Computed values

Within r²SCAN with spin–orbit coupling, electrons in GeSi₇ in P4̄3m (remark: The undoped crystal's own electrons and holes change the coefficient by 10 μV/K or more up to 10¹⁸ per cm³ at 600 K and up to 10¹⁹ at 900 K, and the second set's often at heavier doping and lower temperature too. Those values, of which some even have their sign reversed, hang on the gap, and on giving electrons and holes the same relaxation time. r2SCAN usually makes a gap too narrow. HSE06 gives these bands a gap of 0.94 eV) is found to have a maximum S²σ/τ at room temperature of 10 ×10¹⁰ W/(m K² s), a maximum S²σ/τ at 600 K of 38 ×10¹⁰ W/(m K² s) and a maximum S²σ/τ at 900 K of 78 ×10¹⁰ W/(m K² s).